Computed values

We ran DFT-HSE06 on ordered In<sub>0.8</sub>Al<sub>0.2</sub>As (I-4m2, No. 119) and found that its energy of formation is -0.40 eV per atom.
We ran DFT-r2SCAN on SnPb<sub>3</sub>S<sub>4</sub> (P4/mmm, No. 123) and found that its energy of formation is -0.62 eV per atom.